Computed values

1. VNO in I41md: MS0 conduction-band effective mass 0.48 mₑ
2. PbP2Te4 in R-3m: r2SCAN+rVV10 (remark: doubtful) conduction-band effective mass 0.11 mₑ
3. TiGeO4 in I-4m2, -1.2% biaxial strain in the (001) plane: rev-vdW-DF2 (remark: doubtful) conduction-band effective mass 1.04 mₑ
4. Ra3Sr3S5O in Cm: r2SCAN meta-GGA (remark: doubtful) conduction-band effective mass 0.46 mₑ
5. BeCd2SSe2 in P3m1: mTASK conduction-band effective mass 0.22 mₑ
6. ThSeF2 in Pmmn: MS0 (remark: doubtful) conduction-band effective mass 3.07 mₑ
7. SrInGaSe4 in I222: rMS-RPBEl conduction-band effective mass 0.39 mₑ
8. RbK3AuICl2 in Pm: SOGGA conduction-band effective mass 0.59 mₑ
9. Na2InScS4 in P-3m1: HSE06 hybrid DFT conduction-band effective mass 0.59 mₑ
10. LaY3Te4F4 in P2/m: r2SCAN meta-GGA (remark: doubtful) conduction-band effective mass 0.42 mₑ
11. LiYRhSb in F-43m: mBEEF conduction-band effective mass 0.37 mₑ
12. BaAgIBr2 in C2/m: r2SCAN meta-GGA conduction-band effective mass 0.35 mₑ
13. In2Ga2AlSb5 in I-4m2: r2SCAN meta-GGA conduction-band effective mass 0.03 mₑ
14. Zn2Ge3O8 in C2/m: r2SCAN+D3(BJ)-ATM conduction-band effective mass 0.29 mₑ
15. SrCdSbH in P3m1: DFT (PBEsol) conduction-band effective mass 0.24 mₑ
16. BeCd2ZnTe4 in R3m: r2SCAN meta-GGA conduction-band effective mass 0.13 mₑ
17. Cu2HgSiSTe3 in Cm: r2SCAN meta-GGA (remark: doubtful: the gap is so narrow that the bands may be inverted) conduction-band effective mass 0.16 mₑ
18. Ba2ZrTiS6 in Fm-3m: HSE06 hybrid DFT conduction-band effective mass 0.25 mₑ
19. Sr6SSe3Te2 in C2/m: DFT (PBEsol) (remark: doubtful) conduction-band effective mass 0.36 mₑ
20. Ca2MgTe2S in Immm: DFT-LDA (remark: doubtful) conduction-band effective mass 0.44 mₑ
21. Hf2SnSSe5 in Cm: r2SCAN+rVV10 conduction-band effective mass 0.43 mₑ
22. SrLaZnNbO6 in P1: HSE06 hybrid DFT (remark: doubtful) conduction-band effective mass 2.03 mₑ
23. MgZrIrGa in F-43m: r2SCAN meta-GGA conduction-band effective mass 1.46 mₑ
24. AlPS2Se2 in P1: N12 conduction-band effective mass 0.86 mₑ